First-principles data

Within r²SCAN+rVV10, cubic zinc-blende AlN with 4.17% of the cations substituted by Li and 8.33% by Si (fully relaxed, single Al$_{42}$Si$_4$Li$_2$N$_{48}$ SQS) is found to have an effective coordination number around N of 3.9 and a mean bond distance of N to its bonded neighbours of 1.874 Å.

Within r²SCAN+rVV10, rs-AlN with 4.17 cation% Be and 4.17 cation% Ge (fully relaxed, single Al$_{44}$Be$_2$Ge$_2$N$_{48}$ SQS) is found to have an effective coordination number around N of 5.9 and a mean bond distance of N to its bonded neighbours of 2.009 Å.